Calculated properties

We ran transition-state theory on rev-vdW-DF2//r²SCAN+rVV10 on the reaction O-SiMeCl2* + NH3 → O-SiMeCl(NH2)* + HCl (co-reactant's ligand exchange; following O-H* + SiMeCl3 → O-SiMeCl2* + HCl; the grafted Si is bonded to one O of the surface) on α-cristobalite SiO₂(101) slab with 4.9 single Si–OH groups per square nanometer of surface (calculated in a cell of 1.63 square nanometers) (remark: r2SCAN+rVV10 missed its lab check on barriers; the products lie above the transition state) and found that its log10 reaction rate (s⁻¹ per free site, from the gas, 1 Torr, 100 °C) is -0.1, its log10 reaction rate (s⁻¹ per free site, from the gas, 1 Torr, 200 °C) is 0.1, its log10 reaction rate (s⁻¹ per free site, from the gas, 1 Torr, 300 °C) is 0.2, its log10 reaction rate (s⁻¹ per free site, from the gas, 1 Torr, 400 °C) is 0.3, its lg(k/s⁻¹) for passage over the barrier from the adsorbed state at 100 °C is 0.7 and its lg(k/s⁻¹) for passage over the barrier from the adsorbed state at 200 °C is 2.8.

We ran transition-state theory on HSE06-D3(BJ)//r²SCAN+rVV10 on the reaction Ge-H* + Si2Cl6 → Ge-Si(SiCl3)Cl2* + HCl (ligand exchange on a hydrogen-ended surface; SiCl3 = trichlorosilyl) on Ge(100)-(2×1), with one H on each dimer atom (1.28 nm² cell) (remark: not checked against measurements) and found that its base-10 logarithm of the per-site rate (s⁻¹, per free site) of barrier crossing from the gas at 1 Torr and 100 °C is -12.2, its base-10 logarithm of the per-site rate (s⁻¹, per free site) of barrier crossing from the gas at 1 Torr and 200 °C is -9.4, its base-10 logarithm of the per-site rate (s⁻¹, per free site) of barrier crossing from the gas at 1 Torr and 300 °C is -7.6, its base-10 logarithm of the per-site rate (s⁻¹, per free site) of barrier crossing from the gas at 1 Torr and 400 °C is -6.2, its common logarithm of the rate constant in s⁻¹ for the adsorbed reactant to cross the barrier at 100 °C is -8.8 and its common logarithm of the rate constant in s⁻¹ for the adsorbed reactant to cross the barrier at 200 °C is -4.1.

When the reaction NH2* + H2O2 → OOH* + NH3 (surface group's replacement) on GaN(10-10), with one NH2 on each top Ga and one H on each top N (0.99 nm² cell) is calculated with transition-state theory on rev-vdW-DF2//r²SCAN+rVV10 (remark: not checked against measurements), the log10 reaction rate (s⁻¹ per free site, from the gas, 1 Torr, 100 °C) is -0.5, the log10 reaction rate (s⁻¹ per free site, from the gas, 1 Torr, 200 °C) is -0.3, the log10 reaction rate (s⁻¹ per free site, from the gas, 1 Torr, 300 °C) is -0.2, the log10 reaction rate (s⁻¹ per free site, from the gas, 1 Torr, 400 °C) is -0.1, the lg(k/s⁻¹) for passage over the barrier from the adsorbed state at 100 °C is 1.0 and the lg(k/s⁻¹) for passage over the barrier from the adsorbed state at 200 °C is 3.4.

When the reaction N-Si(SiCl3)Cl2* + N2H4 → N-Si(SiCl3)Cl(NHNH2)* + HCl (co-reactant's ligand exchange; following N-H* + Si2Cl6 → N-Si(SiCl3)Cl2* + HCl; the grafted Si is bonded to one NH of the surface; SiCl3 = trichlorosilyl) on β-Si₃N₄(0001) surface with 6.0 NH₂/nm² and 6.0 NH/nm² (cell cross-section 1.50 nm² parallel to the surface) is calculated with transition-state theory on HSE06-D3(BJ)//r²SCAN+rVV10 (remark: r2SCAN+rVV10 missed its lab check on barriers; a higher saddle may lie on the way; the products lie above the transition state), the base-10 logarithm of the per-site rate (s⁻¹, per free site) of barrier crossing from the gas at 1 Torr and 100 °C is -1.8, the base-10 logarithm of the per-site rate (s⁻¹, per free site) of barrier crossing from the gas at 1 Torr and 200 °C is -1.0, the base-10 logarithm of the per-site rate (s⁻¹, per free site) of barrier crossing from the gas at 1 Torr and 300 °C is -0.5, the base-10 logarithm of the per-site rate (s⁻¹, per free site) of barrier crossing from the gas at 1 Torr and 400 °C is -0.1, the common logarithm of the rate constant in s⁻¹ for the adsorbed reactant to cross the barrier at 100 °C is 2.2 and the common logarithm of the rate constant in s⁻¹ for the adsorbed reactant to cross the barrier at 200 °C is 4.7.